Simulation summary

rSCAN predicts that Tl2CO3 (P63/mcm) has a hole mass (harmonic mean over directions) of 0.399 m_e.